Calculated properties

RPBE gives Mo occupying the Al site at the (211) twin boundary in θ-CuAl2 (areal solute density 1.36 atoms/nm²) (remark: not checked against measurements; may include another fault beside the boundary) a ΔE_seg, most stable site, referenced to the like site in bulk CuAl2 (negative for binding) of -0.84 eV.